Computed values

[PBEsol on rescaled r2SCAN geometries] titanium in P6_3/mmc, #194, interstitial S diffusion (remark: not checked against measurements): activation energy for migration in the (001) plane neglecting zero-point energy = 0.98 eV, energy barrier to diffusion parallel to the (001) plane with zero-point vibrational energy from r2SCAN = 0.95 eV
[r2SCAN] nickel monosilicide in Pnma, #62, interstitial B diffusion (remark: not checked against measurements; one hop wasn't confirmed by a DFT saddle, so a barrier may be higher): activation energy for migration in the (001) plane neglecting zero-point energy = 1.06 eV, migration energy E_m within the (001) plane including zero-point energy = 1.05 eV
[r2SCAN+rVV10 on rescaled r2SCAN geometries] TaB2 in P6/mmm, F migration by the interstitial mechanism (remark: not checked against measurements; the real crystal is probably full of vacancies, unlike this ideal one): activation energy for migration in the (001) plane neglecting zero-point energy = 0.37 eV, energy barrier to diffusion parallel to the (001) plane with zero-point vibrational energy from r2SCAN = 0.35 eV